Crystal; Case; Theory; Remark; Reverse barrier from the adsorbed products [eV]
otherwise H-covered Si(110); "reaction AsH2* + H* → AsH* + H2(g) (elimination from an adsorbed fragment; the group's H leaves with the other site's H) at two bonded surface atoms (Si-AsH2 and Si-H), 1.25 nm² cell"; rev-vdW-DF2//r2SCAN+rVV10; "not checked against measurements; a spin crossing wasn't calculated; its electronic state is in doubt; the path's product lies well above the lowest"; -0.07
hydroxylated α-cristobalite SiO2(101) with 4.9 single silanols per nm²; "reaction O-Mg(C5H5)* + NH3 → O-Mg(NH2)* + CpH (co-reactant's ligand exchange; following O-H* + MgCp2 → O-Mg(C5H5)* + CpH; the grafted Mg is bonded to one O and one OH of the surface), 1.63 nm² simulation cell"; RPBE//r2SCAN+rVV10; "r2SCAN+rVV10 missed its lab check on barriers; other bonds change too"; 1.33